Calculated properties

Ru(dmpd)2* → Ru(CH3C(CH)CHC(CH2)CH3)(dmpd)* + H* on Ru(0001) + 7.5 NH/nm², 1.59 nm² cell, dmpd: 2,4-dimethylpentadienyl | optB88-vdW//rev-vdW-DF2 (remark: the same calculation in rev-vdW-DF2 missed its lab check on clean surfaces' barriers; the layer has a lower arrangement that the search missed; it binds differently on the clean surface) | difference in gas-referenced transition-state energy between the covered and clean surfaces (covered − clean) 1.45 eV
amorphous multicomponent oxide with In, Ga and Zn cations in a mole ratio of 5:1:6, O atom (neighbours In at 2.06 Å (which has 6 O), In at 2.08 Å (5 O), In at 2.14 Å (6 O); 3.62 Å from the defect) at an O vacancy (charge 0; the missing O was bonded to 4 Zn; nearest metals Zn at 1.5 Å, Zn at 1.6 Å, Zn at 1.7 Å, Zn at 2.9 Å and Zn at 3.2 Å) | LAK with a full core hole on r2SCAN geometries (remark: such values missed their lab check; a learned potential made the glass) | ΔE_onset (O K-edge XAS, relative to the same atom without the defect) -0.40 eV | O K-edge NEXAFS centroid shift referenced to the same atom without the defect 0.13 eV